{"compound": "orthorhombic platinum antimonide (Pt3Sb2)", "space_group": "Ibam", "method": "LDA", "N(E) within ~0.2 eV of EF [states/eV per atom]": 0.319}
{"compound": "orthorhombic manganese zinc tin oxide (MnZnSnO4)", "space_group": "Imma", "system": "tin-site indium, 1 out of 4", "method": "GGA-PBEsol", "lattice constant a [angstrom]": 5.945, "lattice constant b [angstrom]": 6.257, "c lattice constant [angstrom]": 8.901, "mean distance between the dopant and its 6 nearest neighbours [angstrom]": 2.172, "per-atom volume change ΔV/V0 [%]": -0.906}
{"compound": "tetragonal La-Y-Ag-Al compound LaYAgAl", "space_group": "P4mm", "method": "v2-sregTM", "N(E) within ~0.2 eV of EF [states/eV per atom]": 0.728, "Fermi-surface average of vF [10⁵ m/s]": 3.086}
{"compound": "orthorhombic potassium gold selenide (KAuSe)", "space_group": "Cmcm", "system": "(010)-oriented surface, thickness t = 16.3 Å", "method": "HSE", "calculated minimum direct energy gap [eV]": 2.788}
{"compound": "cubic Ti4Fe4Co3IrIn4", "space_group": "P-43m", "method": "r²SCAN", "formation enthalpy [eV/atom]": -0.13}
{"compound": "tetragonal Cr-Ir compound CrIr5", "space_group": "P4/mmm", "method": "r²SCAN", "N(E) within ~0.4 eV of EF [states/eV per atom]": 0.891}
{"compound": "SrO2", "space_group": "C2/c", "system": "(010) surface, 3.8 Å film", "method": "r²SCAN", "calculated band gap [eV]": 3.29}
{"compound": "tetragonal FrNa2SbS4", "space_group": "I-42m", "method": "PET-MAD-S 1.6 (machine-learned potential)", "lowest zone-center optical phonon frequency (negative if imaginary) [cm⁻¹]": 43.22}
{"compound": "cubic Ag-Cu-Sn compound AgCu4Sn", "space_group": "F-43m", "system": "tin-site germanium, 1 out of 4", "method": "r²SCAN", "substitution energy E_sub [eV]": 0.69}
{"compound": "trigonal Hf2TaSSe5", "space_group": "P3m1", "system": "neutral sulfur-on-selenium antisite (site 5 of 5), simulation box of 36 atoms", "method": "rVV10", "N(E) within ~0.4 eV of EF [states/eV per atom]": 0.290}
{"compound": "trigonal Fe-Co-Pd compound FeCo3Pd2", "space_group": "P3m1", "system": "(11-20)-oriented surface, thickness t = 7.8 Å", "method": "LDA", "magnetic moment [Bohr magnetons per atom]": 1.46}
{"compound": "KAuCl2", "space_group": "C2/m", "system": "(100) surface, 4.1 Å film", "method": "HSE", "ionisation energy [eV]": 6.97}